orthorhombic CaPbCu₄O₆ in Pmm2, orthorhombic, superlattice with 1/1 periodicity; TM; electronic DOS in a window of about ±0.4 eV centered on the Fermi energy: 0.311 states/eV per atom
Zr2NbVC2N2 in P2/m, 2 + 2 superlattice; r2SCAN-L; electronic DOS in a window of about ±0.4 eV centered on the Fermi energy: 0.430 states/eV per atom
KNaCd2Bi2 in P-3m1; r2SCAN meta-GGA; formation energy: -0.4 eV atom⁻¹
orthorhombic LaSc₃As₂P₂ in Cmmm, orthorhombic, superlattice with 1/1 periodicity; r2SCAN meta-GGA; electronic DOS in a window of about ±0.4 eV centered on the Fermi energy: 0.114 states/eV per atom
tetragonal RbKBa₂P₂ in P-4m2, tetragonal, superlattice with 1/1 periodicity; TASK (remark: doubtful); electron effective mass m*: 1.24 m0
tetragonal Cr₂Mn₃In in P4/mmm, tetragonal; RPA@r2SCAN; formation energy: 0.1 eV atom⁻¹
cubic Sr₂FeRuO₆ in Fm-3m, cubic; PBEsol+U; total magnetic moment per atom: 0.7 μ_B/atom
Sr2Fe2Bi2N in C2/m; DFT (PBEsol) (remark: not the ground state); formation energy: -0.4 eV atom⁻¹
tetragonal CePt₄ in I4/mmm, tetragonal; DFT-LDA; 589 nm reflectivity: 62.51 %; real refractive index (589 nm): 3.823; extinction coefficient κ (λ = 589 nm): 4.186; real refractive index (193 nm): 1.267; extinction coefficient κ (λ = 193 nm): 1.868
orthorhombic VPd₂ in Immm, orthorhombic; HSEsol+SOC; theoretical band-gap energy: 0.0 eV
orthorhombic WNi₄ in Immm, orthorhombic; r2SCAN-L (remark: doubtful: the average over energy may be far from the value at the Fermi level itself, and can even change the other way); electronic DOS in a window of about ±0.4 eV centered on the Fermi energy: 1.347 states/eV per atom
rhombohedral SrNiAu₂ in R3m, rhombohedral; PET-OMat-S (machine-learned potential); K0: 56 GPa
tetragonal ZnGa₂S₄ in P-42m, tetragonal; HLE17; electron effective mass m*: 0.27 m0
CsKAgF5 in Pmmm, 1 + 1 superlattice; r2SCAN meta-GGA; average bond length from K to its 10 closest atoms: 2.940 Å
chalcopyrite CuGaSe₂; HSE12; theoretical band-gap energy: 1.7 eV; vs experiment: band gap 1.68 eV (chalcopyrite, 300 K)
orthorhombic ScCo₂AlGa in Cmmm, orthorhombic, superlattice with 1/1 periodicity; r2SCAN meta-GGA; average bond length from Al to its 5 closest atoms: 2.333 Å
monoclinic La₂NiPtGe₄ in C2/m, monoclinic, superlattice with 2/2 periodicity; HSE06 hybrid DFT; electronic DOS in a window of about ±0.4 eV centered on the Fermi energy: 0.336 states/eV per atom
Ti2RhAu3 in P4mm; rMS-RPBEl; electronic DOS in a window of about ±0.4 eV centered on the Fermi energy: 0.599 states/eV per atom
orthorhombic PbHfO₃ in Amm2, orthorhombic; vdW-DF-C09; electron effective mass m*: 0.32 m0
trigonal V₄AlInC₂ in P-3m1, trigonal, superlattice with 2/2 periodicity; PET-MAD-S 1.6 (machine-learned potential); V/N: 13 Å3/atom
monoclinic BaSrSe₄Te₂ in P2₁, monoclinic, superlattice with 2/2 periodicity; r2SCAN meta-GGA; electron effective mass m*: 0.77 m0
CdTiGa2 in P4/mmm; DFT-LDA; electronic DOS in a window of about ±0.4 eV centered on the Fermi energy: 0.407 states/eV per atom; Hill-averaged shear modulus GH: 59.52 GPa; Young's modulus (Voigt–Reuss–Hill average): 152.2 GPa; stiffness matrix element C11: 185.8 GPa; stiffness matrix element C12: 80.39 GPa; stiffness matrix element C13: 73.96 GPa
orthorhombic Ca₄Pt₄ZnCd in Pmmn, orthorhombic, superlattice with 2/2 periodicity; PET-OMAD-S (machine-learned potential); formation energy: -0.8 eV atom⁻¹
Pb₂Bi₂S₅, two-dimensional structure; DFT-LDA; E_vac − E_VBM: 6.4 eV
orthorhombic BeMgCdSSe₂ in Pmn2₁, orthorhombic, superlattice with 2/2 periodicity; HSE06 hybrid DFT; formation energy: -1.0 eV atom⁻¹
tetragonal Mg₂LiY in P4/mmm, tetragonal, superlattice with 4/4 periodicity; DFT (PBEsol); V/N: 24 Å3/atom
chalcopyrite CuGaTe₂; HSE06 hybrid DFT; V/N: 28 Å3/atom
orthorhombic YCo₂Si in Cmcm, orthorhombic; r2SCAN meta-GGA; V/N: 15 Å3/atom
orthorhombic V₂Ru₂CoNiPt₂ in Pmmm, orthorhombic, superlattice with 1/1 periodicity; r2SCAN meta-GGA; electronic DOS in a window of about ±0.4 eV centered on the Fermi energy: 0.846 states/eV per atom
tetragonal Zr₃CuAuIn in P4/mmm, tetragonal, superlattice with 1/1 periodicity; PET-MAD-S 1.6 (machine-learned potential); K0: 97 GPa
CuInSeS in Pmm2, 1 + 1 superlattice; BEEF-vdW; K0: 54 GPa
tetragonal CuAgSc₂S₄ in I-4, tetragonal, superlattice with 1/1 periodicity; r2SCAN meta-GGA; V/N: 22 Å3/atom